crystal; space group; functional; bulk modulus K [GPa]
hexagonal Ge3Sn3P2N6; P-6, #174; PET-MAD-S 1.6 (machine-learned potential); 89